Simulation summary

With PBEsol on HSE06 geometries, we obtain for a pair made of O on the N site and a B vacancy (O_N–V_B) in h-BN (P6_3/mmc, No. 194) (at the measured lattice, charge 0, spin 1, about C2v symmetry, nucleus: B with 3 N at 1.44 to 1.45 Å, 3.7 Å from the atom with the most spin, mean of 2 alike, the lower in isotropic coupling's size of 2 such) an isotropic ¹¹B hyperfine coupling constant of 4.79 MHz, a b(¹¹B) (A∥ = a + 2b) of 0.84 MHz, a boron-11 quadrupole coupling constant (QCC) of 3.42 MHz and a net spin within the atom's Voronoi cell of 0.009 electrons.